PBE with spin-orbit coupling, by independent particles and with the shift to HSE06's gap gives Cs2KBiBr6 (I4/m) (gap: HSE06, wavelength: 805, thickness: 500) an independent-particle electronic dielectric constant ε∞ with SOC of 3.71.
PBE with spin-orbit coupling, by independent particles and with the shift to HSE06's gap predicts that bismuth telluroiodide (BiTeI) (No. 156) (gap: HSE06, wavelength: 589, thickness: 500) has an independent-particle electronic dielectric constant ε∞ with SOC of 16.09.
PBE with spin-orbit coupling, by independent particles and with the shift to HSE06's gap gives Li2SrSnS4 (No. 121) (gap: HSE06, wavelength: 589, thickness: 500) an independent-particle electronic dielectric constant ε∞ with SOC of 5.05.
PBE with spin-orbit coupling, by independent particles and with the shift to HSE06's gap predicts that Tl2Hg3Se4 (No. 15) (gap: HSE06, wavelength: 589, thickness: 500) has an independent-particle electronic dielectric constant ε∞ with SOC of 10.54.